According to r2SCAN meta-GGA, Cd2ZnSe3 in Imm2 (remark: signs depend on the cell's orientation) has a second-harmonic coefficient (d32) of -31.2 pm/V, a second-harmonic coefficient (d31) of 27.4 pm/V and a second-harmonic coefficient (d33) of -1.25 pm/V. According to r2SCAN meta-GGA, ZnAlPS in R3m (remark: signs depend on the cell's orientation) has a second-harmonic coefficient (d33) of 13.9 pm/V, a second-harmonic coefficient (d22) of -10.7 pm/V and a second-harmonic coefficient (d31) of -9.09 pm/V. At the r2SCAN meta-GGA level, BaSc2O(BO3)2 in R32 (remark: signs depend on the cell's orientation) shows a second-harmonic coefficient (d11) of 2.75 pm/V. At the r2SCAN meta-GGA level, CdIn2Se4 in P-42m (remark: signs depend on the cell's orientation) shows a second-harmonic coefficient (d14) of 38.3 pm/V. According to r2SCAN meta-GGA, Sr4Sn4O11 in P1 (remark: signs depend on the cell's orientation) has a second-harmonic coefficient (d12) of 60.3 pm/V, a second-harmonic coefficient (d16) of -37.5 pm/V, a second-harmonic coefficient (d22) of 30.4 pm/V, a second-harmonic coefficient (d11) of -9.60 pm/V, a second-harmonic coefficient (d33) of -9.60 pm/V and a second-harmonic coefficient (d31) of -5.21 pm/V. At the r2SCAN meta-GGA level, ZnGe(SO4)3 in R3c (remark: signs depend on the cell's orientation) shows a second-harmonic coefficient (d22) of 0.83 pm/V, a second-harmonic coefficient (d33) of 0.78 pm/V and a second-harmonic coefficient (d31) of 0.04 pm/V. According to r2SCAN meta-GGA, AgGaAl4S8 in P-42m (remark: signs depend on the cell's orientation) has a second-harmonic coefficient (d14) of -6.06 pm/V. At the r2SCAN meta-GGA level, ordered Mg0.5Zn0.5Te in Pmc2_1 (remark: signs depend on the cell's orientation) shows a second-harmonic coefficient (d33) of 27.0 pm/V, a second-harmonic coefficient (d32) of -11.4 pm/V and a second-harmonic coefficient (d31) of -10.3 pm/V. According to r2SCAN meta-GGA, Zn2Si2SbAs3 in C2 (remark: signs depend on the cell's orientation) has a second-harmonic coefficient (d23) of -90.2 pm/V, a second-harmonic coefficient (d16) of 86.0 pm/V, a second-harmonic coefficient (d14) of -76.3 pm/V and a second-harmonic coefficient (d22) of -14.3 pm/V. At the r2SCAN meta-GGA level, Ta3AsP6O24 in R3 (remark: signs depend on the cell's orientation) shows a second-harmonic coefficient (d33) of 1.62 pm/V, a second-harmonic coefficient (d22) of -0.93 pm/V, a second-harmonic coefficient (d31) of -0.54 pm/V and a second-harmonic coefficient (d11) of -0.15 pm/V. At the r2SCAN meta-GGA level, Cd5OS4 in I-4m2 (remark: signs depend on the cell's orientation) shows a second-harmonic coefficient (d31) of -2.61 pm/V. At the r2SCAN meta-GGA level, ordered Mg0.25Cd0.75Te in I-42m (remark: signs depend on the cell's orientation) shows a second-harmonic coefficient (d14) of 43.1 pm/V. According to r2SCAN meta-GGA, ordered MgTe0.75S0.25 in Pmm2 (remark: signs depend on the cell's orientation) has a second-harmonic coefficient (d31) of 7.19 pm/V, a second-harmonic coefficient (d32) of -6.59 pm/V and a second-harmonic coefficient (d33) of 0.20 pm/V. At the r2SCAN meta-GGA level, cadmium beryllium sulfide (CdBeS2) in Pna2_1 (remark: signs depend on the cell's orientation) shows a second-harmonic coefficient (d33) of -11.7 pm/V, a second-harmonic coefficient (d32) of 5.89 pm/V and a second-harmonic coefficient (d31) of 2.95 pm/V. At the r2SCAN meta-GGA level, 21H-SiC in P3m1 (remark: signs depend on the cell's orientation) shows a second-harmonic coefficient (d33) of 10.8 pm/V, a second-harmonic coefficient (d31) of -5.68 pm/V and a second-harmonic coefficient (d22) of 1.13 pm/V. At the r2SCAN meta-GGA level, scandium zirconium oxide (Sc4Zr3O12) in P1 (remark: signs depend on the cell's orientation) shows a second-harmonic coefficient (d12) of 0.05 pm/V, a second-harmonic coefficient (d33) of -0.04 pm/V, a second-harmonic coefficient (d14) of 0.04 pm/V and a second-harmonic coefficient (d32) of 0.02 pm/V. At the r2SCAN meta-GGA level, Ga2Te2Se in Cc (remark: signs depend on the cell's orientation) shows a second-harmonic coefficient (d33) of -131 pm/V, a second-harmonic coefficient (d11) of -45.9 pm/V, a second-harmonic coefficient (d31) of 39.5 pm/V, a second-harmonic coefficient (d13) of -33.9 pm/V, a second-harmonic coefficient (d32) of 14.4 pm/V and a second-harmonic coefficient (d12) of -0.92 pm/V. At the r2SCAN meta-GGA level, Cu2CdSiSe2S2 in C2 (remark: signs depend on the cell's orientation) shows a second-harmonic coefficient (d23) of -14.7 pm/V, a second-harmonic coefficient (d14) of -8.88 pm/V, a second-harmonic coefficient (d16) of 8.00 pm/V and a second-harmonic coefficient (d22) of -3.21 pm/V. According to r2SCAN meta-GGA, lutetium copper sulfide (LuCuS2) in P3m1 (remark: signs depend on the cell's orientation) has a second-harmonic coefficient (d33) of -46.9 pm/V, a second-harmonic coefficient (d31) of 9.55 pm/V and a second-harmonic coefficient (d22) of 2.38 pm/V. At the r2SCAN meta-GGA level, barium aluminum sulfide (BaAl4S7) in Pmn2_1 (remark: signs depend on the cell's orientation) shows a second-harmonic coefficient (d33) of -5.24 pm/V, a second-harmonic coefficient (d31) of 2.59 pm/V and a second-harmonic coefficient (d32) of 1.93 pm/V. According to r2SCAN meta-GGA, C12H24Br2CaN6O7 in C2 (remark: signs depend on the cell's orientation) has a second-harmonic coefficient (d22) of 0.58 pm/V, a second-harmonic coefficient (d16) of -0.40 pm/V, a second-harmonic coefficient (d23) of -0.09 pm/V and a second-harmonic coefficient (d14) of 0.03 pm/V. According to r2SCAN meta-GGA, aluminogermanate sodalite Li4Al3Ge3O12I (remark: signs depend on the cell's orientation) has a second-harmonic coefficient (d14) of 0.78 pm/V. At the r2SCAN meta-GGA level, Na2S4O6·2H2O in C2 (remark: signs depend on the cell's orientation) shows a second-harmonic coefficient (d14) of -0.28 pm/V, a second-harmonic coefficient (d22) of 0.25 pm/V, a second-harmonic coefficient (d23) of -0.25 pm/V and a second-harmonic coefficient (d16) of -0.09 pm/V. At the r2SCAN meta-GGA level, RhSbS in P2_13 (remark: signs depend on the cell's orientation) shows a second-harmonic coefficient (d14) of -33.6 pm/V. According to r2SCAN meta-GGA, trigonal BiPO4 (remark: signs depend on the cell's orientation) has a second-harmonic coefficient (d11) of 0.95 pm/V. According to r2SCAN meta-GGA, ordered In0.25Al0.75Sb in P-43m (remark: signs depend on the cell's orientation) has a second-harmonic coefficient (d14) of 91.3 pm/V. At the r2SCAN meta-GGA level, AgAlSiS4 in I-4 (remark: signs depend on the cell's orientation) shows a second-harmonic coefficient (d14) of -7.81 pm/V and a second-harmonic coefficient (d31) of 4.64 pm/V. At the r2SCAN meta-GGA level, lanthanum palladium gallium oxide (La3PdGa5O14) in P321 (remark: signs depend on the cell's orientation) shows a second-harmonic coefficient (d11) of -3.66 pm/V. At the r2SCAN meta-GGA level, ordered Mg0.25Zn0.75O in Cm (remark: signs depend on the cell's orientation) shows a second-harmonic coefficient (d31) of 6.20 pm/V, a second-harmonic coefficient (d11) of 4.82 pm/V, a second-harmonic coefficient (d33) of -4.63 pm/V, a second-harmonic coefficient (d12) of -4.17 pm/V, a second-harmonic coefficient (d13) of 1.48 pm/V and a second-harmonic coefficient (d32) of -0.69 pm/V. At the r2SCAN meta-GGA level, RbAu(IO3)4 in C2 (remark: signs depend on the cell's orientation) shows a second-harmonic coefficient (d23) of 7.68 pm/V, a second-harmonic coefficient (d16) of 6.73 pm/V, a second-harmonic coefficient (d22) of 4.56 pm/V and a second-harmonic coefficient (d14) of -2.19 pm/V. According to r2SCAN meta-GGA, defect chalcopyrite ZnAl2Se4 (remark: signs depend on the cell's orientation) has a second-harmonic coefficient (d14) of 14.6 pm/V and a second-harmonic coefficient (d31) of -1.52 pm/V. At the r2SCAN meta-GGA level, Ba4BiPO in I4mm (remark: signs depend on the cell's orientation) shows a second-harmonic coefficient (d33) of 38.8 pm/V and a second-harmonic coefficient (d31) of -14.5 pm/V.